{"compound": "clean, distorted cubic TaN(100) surface", "system": "surface Ta atom (bonded to 5 N, and to F of the adsorbate; 0.5 Å below the adsorbate-free surface's top heavy atom; one of 2 alike) beside reacted CF4 (split into CF2 (on Ta) and 2 × F (on Ta)), coverage = 0.65/nm2", "method": "r²SCAN ΔSCF on r²SCAN+rVV10 geometries", "remark": "its lab check passed, but had no case like this; the thin slab distorts; the surface is metastable, as it has a lower form; the slab is probably too thin, so it may be 0.4 eV off; other products may be lower", "binding energy offset of the tantalum 4f7/2 photoemission peak from the substrate's own peak [eV]": 0.35, "initial-state contribution to the Ta 4f7/2 core-level shift relative to the substrate peak [eV]": 0.13, "screening component of the substrate-referenced tantalum 4f7/2 binding-energy shift [eV]": 0.22}
{"compound": "Si(100)-(2×1):H with H–Si–Si–H dimers", "system": "Ta atom (bonded to 5 F and H) of intact adsorbed TaF5, coverage = 0.85/nm2", "method": "PBEsol ΔSCF on r²SCAN+rVV10 geometries", "remark": "not checked against measurements; less sure, as electrons probably drifted into a level that the hole pulls down; less sure for a transition metal in a compound", "Ta 4f7/2 core-level shift with respect to Ta bound to 5 F atoms in gaseous TaF5 [eV]": -2.82}